Calculated properties

(2×1)-reconstructed silicon (100) surface with one chlorine atom bonded to each dimer atom, one impact of a neutral 35 eV Ar atom, incident along the normal, aimed at a point 0.1 Å from the highest Si atom, on a line that passes 0.75 Å from Cl 1.9 Å above the top and 0.10 Å from Si at the top, slab at 0 K, depths below the host's highest atom, negative above it; r2SCAN molecular dynamics (remark: one trajectory, not a mean); depth of the impinging particle after 31.4 fs of simulation time: -2.47 Å; depth of the impinging particle after 41.3 fs of simulation time: -2.11 Å; depth of the impinging particle after 83.2 fs of simulation time: -1.33 Å; depth of the impinging particle after 155.2 fs of simulation time: -1.49 Å; depth of the impinging particle after 215.2 fs of simulation time: -2.48 Å; depth of the impinging particle after 269 fs of simulation time: -3.68 Å
amorphous InGaZnO4, In atom (with a share of the trapped electrons; neighbours O at 2.16, 2.17, 2.19 and 2.23 Å; nearest metal In at 2.81 Å; 1.52 Å from the defect) at an O vacancy (charge 0; the missing O was bonded to 3 In and 1 Zn; nearest metals In at 1.5 Å, In at 2.0 Å, In at 2.4 Å, Zn at 2.5 Å and Zn at 3.1 Å); r2SCAN meta-GGA (remark: not checked against measurements; a learned potential made the glass; with the core hole its sign may differ); In 1s XPS binding energy shift (initial-state approximation) referenced to the mean of all In sites in the defect-free film: 0.43 eV; initial-state ΔBE(In 1s) vs. the same atom without the defect: 0.75 eV
gas-phase dissociation Ti(NEtMe)4 → Ti(NEtMe)3 + NEtMe; r2SCAN-D4//ωB97X-D3(BJ) (remark: not checked against measurements); bond dissociation energy at 0 K: 3.31 eV
gas-phase reaction Sn(guan)2 → Sn(guan) + guan, guan: N,N'-diisopropyl-2-dimethylamidoguanidinato; a collision-limit estimate on r2SCAN-D4//PBE0-D3(BJ) (remark: not checked against measurements); log10(k∞,max/s⁻¹) at 200 °C: -7.8; log10(k∞,max/s⁻¹) at 300 °C: -2.6; log10(k∞,max/s⁻¹) at 400 °C: 1.1